{"compound": "Mo(NtBu)2(NMe2)2 adsorbed on amorphous Al2O3 with 7.2 OH per nm²", "system": "coverage 0.45 per nm², intact", "method": "r²SCAN+rVV10", "remark": "one small patch, and a learned potential made the glass; the surface is metastable, as it has a lower form; at best metastable, as a reacted form is lower in r2SCAN+rVV10; a bond of the surface opens", "shortest bond from adsorbate N to surface Al [Å]": 2.03, "shortest H···N hydrogen-bond distance (surface O-H donor) [Å]": 1.87, "largest adsorption-induced change in Mo-N bond length [Å]": 0.187, "largest adsorption-induced change in C-N bond length [Å]": 0.045, "largest adsorption-induced change in C-H bond length [Å]": 0.011}